{"formula": "C2H3ClCuN", "sg": "Pnma", "case": "H vacancy, site 4c at 0.2 0.25 0.43, in equilibrium with the phases into which the crystal would decompose", "xc": "r2SCAN+rVV10 with HSE06 band edges", "remark": "further charges may be stable; The perfect crystal gains by a distortion that a defect or a carrier set off in another calculation, so it is probably unstable at 0 K, and these numbers are for the undistorted form", "midgap formation energy [eV]": -0.07}